LAK on r²SCAN geometries gives an O atom (bonded to 2 In and 2 Ga; 2.52 Å from the defect) at an O vacancy holding two H (charge 0; as two H on metals; the missing O was bonded to 2 In and 2 Ga; nearest metals In at 1.9 Å, Ga at 2.1 Å, In at 2.1 Å, Ga at 2.9 Å and Ga at 3.4 Å) in amorphous In-Ga-O with In:Ga = 2:1 (remark: such values missed their lab check; a learned potential made the glass; includes a lasting rearrangement of the glass) a C_Q(¹⁷O) of 0.73 MHz.

r²SCAN gives SiO2 in No. 92 (α-cristobalite structure, in tension along [110], other stresses relaxed) (remark: the structure may change to another form before the highest stress; past the first instability in r2SCAN) a shortest interatomic distance d(Si–O) at the highest stress for pairs that were neighbours before straining of 1.75 Å and a longest Si-O distance at maximum stress among pairs that are neighbours in the undeformed lattice of 1.80 Å.

LAK on r²SCAN geometries predicts that an O atom (bonded to 3 In and 1 Ga; 2.61 Å from the defect) at an O vacancy holding one H (charge +1; as H on metal; the missing O was bonded to 1 In, 2 Ga and 1 Zn; nearest metals Ga at 1.8 Å, Zn at 1.8 Å, In at 2.2 Å, Ga at 2.9 Å and In at 3.7 Å) in amorphous In-Ga-Zn-O (In:Ga:Zn = 2:1:1) (remark: such values missed their lab check; a learned potential made the glass; the sign means little, as η is near 1) has a C_Q(¹⁷O) of 1.61 MHz.

TASK on r²SCAN+rVV10 geometries predicts that S-site-doped 2H-MoS2 (P63/mmc) with an atomic ratio Sb/(S + Sb) of 2.08% (7.7×10²⁰ cm⁻³) (bulk layered crystal, periodic array of neutral dopants, at the undoped r2SCAN+rVV10 lattice, no spin-orbit coupling) (remark: not checked against measurements) has an energy of the conduction valley at K relative to the valley between Γ and K (undoped host) of -0.072 eV and a change on doping in the energy of the conduction valley at K relative to the valley between Γ and K of 0.063 eV.

LAK on r²SCAN geometries predicts that an O atom (bonded to 4 In; 3.36 Å from the defect) (the higher in coupling of 2 such) at an O vacancy with one H 2.1 Å away (charge -1; as H on metal; the missing O was bonded to 3 In; the metals nearest to the vacant site are In at 1.6 Å, In at 1.8 Å, In at 2.1 Å, In at 3.6 Å and In at 3.8 Å) in amorphous form of In2O3 (remark: such values missed their lab check; a learned potential made the glass; it may ionize in a larger cell; metals trap two of the electrons, and in HSE06 such forms are almost never as stable as charge +1) has a C_Q(¹⁷O) of -0.80 MHz.

a collision-limit estimate on ωB97M-V//PBE0-D3(BJ) with Lindemann falloff predicts that the gas-phase reaction Rh2Cl2(CO)4 → Rh2Cl2(CO)3 + CO (remark: not checked against measurements) has a log10 of the upper-bound rate coefficient in s⁻¹ (300 °C, 100 Pa N2 buffer gas) of 0.6.

r²SCAN predicts that an In atom (bonded to 5 O; 3.05 Å from the defect) at interstitial H (charge -1; as a hydroxyl; nearest metals In at 2.6 Å, In at 2.8 Å, In at 2.8 Å, In at 2.8 Å and In at 2.8 Å) in amorphous In-Zn-O with In:Zn = 5:1 (remark: such values missed their lab check, which had only other elements; a learned potential made the glass; it may ionize in a larger cell; metals trap two of the electrons, and in HSE06 such forms are almost never as stable as charge +1; includes a lasting rearrangement of the glass) has a ¹¹⁵In quadrupolar coupling constant C_Q of 217 MHz and a quadrupolar asymmetry of 0.36.

harmonic transition-state theory on RPBE//rev-vdW-DF2 gives adsorbed N2H4 → adsorbed NH2NH + adsorbed H on Ir(111) bearing 2.5 Me-amd ligands per nm² (1.61 nm² cell, Me-amd: N,N'-dimethylacetamidinate) (remark: any barrier to entering the layer is left out) a log10(sr) at 300 °C, with sr the reactive sticking coefficient without blocking by the layer of -8.3.